{"compound": "Ag₄OF₂", "space_group": "I4/mmm", "method": "DFT (r2SCAN)", "NN Ag–F separation [Å]": 2.08, "NN Ag–O separation [Å]": 2.15}
{"compound": "C₁₀H₁₇ON", "space_group": "P1", "method": "r2SCAN+rVV10", "NN H–O separation [Å]": 0.97, "NN C–H separation [Å]": 1.09, "NN C–N separation [Å]": 1.15, "NN C–O separation [Å]": 1.43, "closest C–C contact distance [Å]": 1.46}